WC (P6̄m2, #187), interstitial bromine (Brᵢ) diffusion, resting state: Br_C + kicked-out C | DFT (r2SCAN) (remark: not checked against measurements; the small cell strains the interstitial, raising its energy; the small cell strains the saddle, raising its energy; a lower path may have been missed) | activation energy for migration in the (001) plane neglecting zero-point energy 6.42 eV | migration energy Em within the (001) plane including zero-point energy 6.41 eV
Ti₂AlC (P6₃/mmc, #194), interstitial nitrogen (Nᵢ) diffusion | r²SCAN+rVV10 on rescaled r²SCAN geometries (remark: not checked against measurements; reaching this path from the most stable site may cost more) | activation energy for migration in the (001) plane neglecting zero-point energy 1.44 eV | energy barrier to diffusion parallel to the (001) plane with zero-point vibrational energy from r2SCAN 1.41 eV
TiAlN₂ (I4₁/amd, #141), interstitial boron (Bᵢ) diffusion, pathway passes through substitutional B on the N site, with the N atom kicked out | RPBE on rescaled r²SCAN geometries (remark: not checked against measurements; by separate channels that join only at a higher energy) | activation energy for migration in the (001) plane neglecting zero-point energy 0.84 eV | energy barrier to diffusion parallel to the (001) plane with zero-point vibrational energy from r2SCAN 0.79 eV
Nb₂N (P3̄1m, #162), interstitial fluorine (Fᵢ) diffusion | PBEsol on rescaled r²SCAN geometries (remark: not checked against measurements; one hop wasn't confirmed by a DFT saddle, so a barrier may be higher) | activation energy for migration in the (001) plane neglecting zero-point energy 0.60 eV | energy barrier to diffusion parallel to the (001) plane with zero-point vibrational energy from r2SCAN 0.55 eV
Ru₂Al₃ (I4/mmm, #139), interstitial helium (Heᵢ) diffusion | RPBE on rescaled r²SCAN geometries (remark: not checked against measurements; reaching this path from the most stable site may cost more) | activation energy for migration in the (001) plane neglecting zero-point energy 0.37 eV | energy barrier to diffusion parallel to the (001) plane with zero-point vibrational energy from r2SCAN 0.34 eV